DFT results

According to r2SCAN+SOC, Ag3Se5TeTl3 in Cm (remark: doubtful: it includes the strain energy of another functional's geometry) has an excess enthalpy over a mechanical mixture of R-3m AgTlSe2 and R-3m AgTlTe2 of 4.132 meV/atom.